Q: What does HSE06 give for Li2NaO9 (Imm2)?
A: The theoretical band gap Eg is 0.00 eV.

Q: What does r²SCAN give for PdAuSb2 (P-3m1)?
A: The phonon-limited basal-plane resistivity at room temperature is 16.13 uOhm cm, the 300 K lattice-scattering resistivity along c is 23.71 uOhm cm, the λ is 0.604 and the electron mean free path λ (300 K) is 7.114 nm.

Task: estimate the HSE06 result for Sn2TiSrBa2O9 (P-3m1).
Answer: compression modulus 170 GPa

Task: estimate the HSE06 result for GaBP2 (P3m1) (+2% uniaxial strain along [1-100]).
Answer: theoretical Eg^dir 1.603 eV

Task: estimate the PET-OMAD-S (machine-learned potential) result for RhTa3 (Pm-3n).
Answer: compression modulus 210 GPa

Q: What does AM05 give for Al2Co3Mg (P4/mmm)?
A: The ΔHf is -0.35 eV atom⁻¹.

Task: estimate the optB88-vdW result for LaPd5P (P4/mmm).
Answer: density of states within about 0.2 eV of the Fermi energy 0.455 states/eV per atom

Task: estimate the r²SCAN+SOC result for Pb3SnS2Se2 (Cmmm) (at 2 GPa) (remark: doubtful: the gap is so narrow that the bands may be crossed or inverted).
Answer: theoretical Eg^dir 0.066 eV